Simulation summary

With r2SCAN+rVV10, we obtain for Pb$_{5}$Ti$_{6}$SnO$_{18}$ (Pmm2) a ΔE$_{f}$ of -2.59 eV atom⁻¹.
Calculations on AgSbTe (P2$_{1}$/m) with r2SCAN+rVV10 yield a ΔE$_{f}$ of -0.01 eV atom⁻¹.
Calculations on PdCrSe$_{3}$ (P3) with r2SCAN+rVV10 yield a ΔE$_{f}$ of -0.56 eV atom⁻¹.
Calculations on AgF$_{2}$ (Cmce) with DFT (r2SCAN) yield a ΔE$_{f}$ of -1.33 eV atom⁻¹. Experiment gives AgF2 (Pbca) a formation enthalpy of -359.6 kJ/mol, or -1.242 eV/atom (298 K).
Calculations on HfVFe (Imma) with r2SCAN+rVV10 yield a ΔE$_{f}$ of -0.17 eV atom⁻¹.
Calculations on Ni$_{5}$Rh$_{6}$Be$_{5}$ (P4/mmm) with DFT (r2SCAN) yield a ΔE$_{f}$ of -0.35 eV atom⁻¹.
With DFT (r2SCAN), we obtain for LaTa$_{5}$N$_{4}$ (P6$_{3}$/mmc) a ΔE$_{f}$ of -1.06 eV atom⁻¹.
With DFT (r2SCAN), we obtain for Hf$_{3}$O$_{5}$ (P2$_{1}$/c) a ΔE$_{f}$ of -3.44 eV atom⁻¹.
With DFT-PBEsol, we obtain for Co$_{4}$AgZn$_{5}$ (P4/mmm) a ΔE$_{f}$ of 0.00 eV atom⁻¹.
With DFT (r2SCAN), we obtain for Mn$_{3}$CoGe$_{2}$ (P-6m2) a ΔE$_{f}$ of -0.12 eV atom⁻¹.
With r2SCAN+rVV10, we obtain for Cr$_{2}$GeTe$_{3}$ (P-31m) a ΔE$_{f}$ of -0.17 eV atom⁻¹.
With DFT (r2SCAN), we obtain for Zn$_{2}$Ru$_{2}$O$_{5}$ (P-1) a ΔE$_{f}$ of -1.09 eV atom⁻¹.
With DFT (r2SCAN), we obtain for Ti$_{6}$CuGa (P4/mmm) a ΔE$_{f}$ of -0.20 eV atom⁻¹.
Calculations on Sn$_{2}$WO$_{4}$ (Pbcn) with r2SCAN+rVV10 yield a ΔE$_{f}$ of -1.64 eV atom⁻¹.
Calculations on FePdSnGeS$_{4}$ (P-1) (treated as non-magnetic) with r2SCAN+rVV10 yield a ΔE$_{f}$ of -0.25 eV atom⁻¹.
Calculations on SnSb2Te (R-3m) with r2SCAN+rVV10 yield a ΔE$_{f}$ of -0.13 eV atom⁻¹.
With DFT (r2SCAN), we obtain for CaCu (P21/m) (no spin) a ΔE$_{f}$ of -0.09 eV atom⁻¹.
With DFT (r2SCAN), we obtain for AuInHfO$_{5}$ (C2/c) a ΔE$_{f}$ of -2.00 eV atom⁻¹.
Calculations on YRu2O6 (P-31m) with DFT (r2SCAN) yield a ΔE$_{f}$ of -1.89 eV atom⁻¹.
Calculations on SnMo$_{2}$O$_{7}$ (P2/c) with r2SCAN+rVV10 yield a ΔE$_{f}$ of -1.98 eV atom⁻¹.
With DFT (r2SCAN), we obtain for Cu2 Mn3 Y1 (P6/mmm, no. 191) a ΔE$_{f}$ of -0.09 eV atom⁻¹.
With r2SCAN+rVV10, we obtain for CuTiSbS$_{4}$ (C2/m) a ΔE$_{f}$ of -0.74 eV atom⁻¹.
Calculations on Au2Se (P4/nmm) (no spin) with r2SCAN+rVV10 yield a ΔE$_{f}$ of 0.05 eV atom⁻¹.
Calculations on Y$_{2}$Cu$_{2}$MgS$_{5}$ (C2/c) with r2SCAN+rVV10 yield a ΔE$_{f}$ of -1.61 eV atom⁻¹.
With DFT (r2SCAN), we obtain for CrRu$_{3}$Si$_{4}$ (R3) a ΔE$_{f}$ of -0.55 eV atom⁻¹.
With r2SCAN+rVV10, we obtain for ZrNO$_{4}$ (C2/m) a ΔE$_{f}$ of -1.76 eV atom⁻¹.
Calculations on CuFe2S2Se2Tl (C2/m) with DFT (r2SCAN) yield a ΔE$_{f}$ of -0.44 eV atom⁻¹.
Calculations on Ca$_{4}$NiO$_{5}$ (Pmmn) with r2SCAN+U yield a ΔE$_{f}$ of -2.84 eV atom⁻¹.
Calculations on BeCN$_{2}$ (I-4m2) with DFT (r2SCAN) yield a ΔE$_{f}$ of -0.54 eV atom⁻¹.
Calculations on AlNbMoO7 (C2/m) with r2SCAN+rVV10 yield a ΔE$_{f}$ of -2.64 eV atom⁻¹.
Calculations on SiB2O5 (P-1) (no spin) with r2SCAN+rVV10 yield a ΔE$_{f}$ of -2.69 eV atom⁻¹.
With DFT (r2SCAN), we obtain for Sc$_{2}$TiSi (P4/nmm) a ΔE$_{f}$ of -0.50 eV atom⁻¹.